Simulation summary

[HSE03+SOC] intermetallic TiIrPt (11-20) surface (P63/mmc), 8.7-Å-thick slab: E_vac − E_F = 4.9 eV
[r²SCAN] intermetallic Ba2Sr7 (P-3m1): unit-cell edge length a = 6.887 Å, length of lattice vector c = 12.61 Å, ρ = 2.847 g/cm3, average nearest-neighbour interatomic distance = 4.183 Å, min. internuclear distance = 4.164 Å
[r²SCAN] Rb2NaRuF6 (rubidium sodium ruthenium fluoride) (Fm-3m), (110) face, 6.0-Å-thick slab: VBM depth below vacuum = 4.2 eV
[r²SCAN] NbWMo2 (P4/mmm), neutral H interstitial, 32-atom cell: N(E) within ~0.4 eV of E_F = 0.451 states/eV per atom
[PET-OMAD-S (machine-learned potential)] Ti5Ta3N4 (titanium tantalum nitride) (P4mm), W replacing Ti (W_Ti) (site 1 of 5), site fraction 1/20: substitution energy E_sub = 0.3 eV
[vdW-DF-cx] AsSc4Se4 (110) surface (I4/m), 18.0-Å-thick slab: surface energy per unit area = 1.1 J/m2
[PET-OMat-S (machine-learned potential)] ScVO3 (scandium vanadium oxide) (R-3), (11-20) face, 5.1-Å-thick slab: surface energy per unit area = 1.4 J/m2
[TASK] LiUN2 (lithium uranium nitride) (I41/amd), (001) face, 11.0-Å-thick slab: E_vac − E_F = 1.1 eV
[r²SCAN] MgLaSn (P4/nmm): unit-cell edge length a = 4.654 Å, length of lattice vector c = 7.892 Å, ρ = 5.478 g/cm3, average nearest-neighbour interatomic distance = 3.099 Å, min. internuclear distance = 2.984 Å
[DSH] γ-GaSe (R3m), Si replacing Se (Si_Se) (site 2 of 2), site fraction 1/14: calculated energy separation between the highest filled and lowest empty states = 0.895 eV
[HSEsol] NbRu3Ni2Al4 (Amm2), neutral Nb vacancy, 40-atom cell: N(E) within ~0.4 eV of E_F = 0.217 states/eV per atom
[GGA-PBEsol] Nb5AlSn2 (C2/c), Zr substituting for Nb (15-fold site), 1 in 20: substitution energy E_sub = -0.4 eV
[GGA-PBEsol] intermetallic Hf3TiIn2Al2 (I4mm): longitudinal wave speed c_L in a polycrystal = 4.458 km/s, shear sound speed (polycrystalline) = 2.458 km/s, elastic-constant Debye temperature T_D = 306.0 K
[HSEsol] Li2O3Si (Cmc21), neutral O-site vacancy (V_O) (4-fold site), cell size N_atoms = 36: calculated width of the largest electronic gap close to E_F = 5.207 eV, calculated energy separation between the highest filled and lowest empty states = 5.207 eV
[r²SCAN] Ge5Te6 (C2/m): unit-cell edge length a = 7.168 Å, b-axis length = 12.56 Å, length of lattice vector c = 7.146 Å
[GGA-PBEsol] Ti3Cu2 (I4/mmm) (remark: without LO-TO splitting): highest phonon wavenumber at q = 0 (without LO–TO splitting) = 299 1/cm
[BEEF-vdW] Sc2Rh4Cu2B (scandium rhodium copper boride) (I4/mmm), Ga replacing B (Ga_B), site fraction 1/4: N(E) within ~0.4 eV of E_F = 0.369 states/eV per atom
[GGA-PBEsol] Hf3VZn8 (Cm), Ga substituting for Zn (site 2 of 4), 1 in 24: unit-cell edge length a = 8.742 Å, b-axis length = 5.046 Å, length of lattice vector c = 8.787 Å, average distance from the impurity site to the 6 nearest atoms = 2.574 Å, relative change in volume per atom = 0.096 %
[r²SCAN+D3(BJ)] V2TiMoS8 (Pmm2), P substituting for S (next to 2 Mo and 1 V), 12.5% P: unit-cell edge length a = 3.276 Å, b-axis length = 11.31 Å, length of lattice vector c = 5.697 Å, average distance from the impurity site to the 3 nearest atoms = 2.343 Å, relative change in volume per atom = -2.502 %
[r²SCAN+rVV10] Sc2MnGe2 (scandium manganese germanide) (P4/mbm), Cu replacing Mn (Cu_Mn), site fraction 1/6 (remark: not the ground state): N(E) within ~0.4 eV of E_F = 0.526 states/eV per atom, spin polarisation near the Fermi level = -11.75 %, net spin magnetic moment per cell = 18.18 μ_B, largest atomic spin magnetic moment = 3.875 μ_B
[HSE] Ni12P5 (nickel phosphide) (P-1), neutral native P interstitial (P_i), phosphorus-rich, 34 atoms/cell (remark: doubtful: it includes the strain energy of another functional's geometry): defect formation energy = 1.9 eV
[HSE] BaHfAs2 (barium hafnium arsenide) (P63/mmc), (11-20) face, 8.0-Å-thick slab: VBM depth below vacuum = 3.5 eV
[HSE] Ge5O24SiZn12 (P1) (remark: doubtful: it includes the strain energy of another functional's geometry): ΔH_mix relative to Zn2SiO4 (R-3) and Zn2GeO4 (R-3) = 1.486 meV per atom
[r²SCAN] LaFe4Al8 (I4/mmm), neutral O interstitial, 26-atom cell, from the pure elements: defect formation energy = -2.8 eV
[GGA-PBEsol] YbCr2Si2 (ytterbium chromium silicide) (I4/mmm), (100) face, 5.6-Å-thick slab (remark: doubtful): surface energy per unit area = 2.1 J/m2
[r²SCAN+SOC] MgRh4In3 (I4/mmm), neutral Rh vacancy, 32-atom cell: N(E) within ~0.4 eV of E_F = 0.291 states/eV per atom
[r²SCAN] AsCa3P2 (P-62m), neutral Ca-on-As antisite defect (Ca_As), cell size N_atoms = 36 (remark: doubtful): net spin magnetic moment per cell = 0.000 μ_B, largest atomic spin magnetic moment = 0.000 μ_B
[r²SCAN] intermetallic IrNi7 (Fm-3m), In replacing Ir (In_Ir), site fraction 1/4: substitution energy E_sub = 0.1 eV
[HISS] intermetallic Au3Ag7Zn (P3), Cu replacing Au (Cu_Au), site fraction 1/9 (remark: doubtful): N(E) within ~0.4 eV of E_F = 0.197 states/eV per atom
[r²SCAN] MAX-phase GaNTi2, C replacing N (C_N), 25% C substitution: unit-cell edge length a = 3.018 Å, length of lattice vector c = 13.26 Å, average distance from the impurity site to the 6 nearest atoms = 2.091 Å, relative change in volume per atom = 1.460 %
[WC] BaMgO2 (barium magnesium oxide) (Pnma), (001) face, 12.0-Å-thick slab: calculated E_g (direct) = 2.973 eV
[HSE] Na5AuBr2Cl2 (C2/m): ΔH_mix relative to Na5AuCl4 (C2/m) and Na5AuBr4 (C2/m) = 3.592 meV per atom